Simulation summary

CoSi2(111) without adsorbates, its outer trilayer consisting of one Co plane between two Si planes, Sn atom (bonded to 2 Cl, and to Si of the surface) of intact adsorbed SnCl4, at a coverage of 0.91/nm²
functional: r2SCAN ΔSCF on r2SCAN+rVV10 geometries
remark: not checked against measurements; partly dissociated, with a bond stretched by over 18%; at best metastable, as a reacted form is lower
EB(Sn 3d5/2) + Φ(adsorbate-free surface) − EB(Sn 3d5/2 of Sn bonded to 4 Cl in gas-phase SnCl4): -3.43 eV
initial-state Sn 3d5/2 binding energy shift (vs. Sn bound to 4 Cl in gaseous SnCl4, work function of the adsorbate-free surface added): -0.61 eV
final-state (FS) term of the Sn 3d5/2 CLS (ref. Sn bound to 4 Cl in SnCl4 gas, adsorbate-free surface WF added): -2.82 eV

bare monoclinic-phase HfO2 (-111) substrate, Sn atom (bonded to 4 N, and to 2 O of the surface) of intact adsorbed Sn(NMe2)4, at a coverage of 0.76/nm²
functional: r2SCAN ΔSCF on r2SCAN+rVV10 geometries
remark: not checked against measurements
Sn 3d5/2 core-level binding-energy shift relative to Sn with 4 N neighbours in gaseous TDMASn: -0.39 eV
initial-state part of the Sn 3d5/2 shift (relative to Sn bonded to 4 N in gaseous Sn(NMe2)4): 0.63 eV
final-state (screening) part of the Sn 3d5/2 shift (relative to Sn bonded to 4 N in gaseous Sn(NMe2)4): -1.02 eV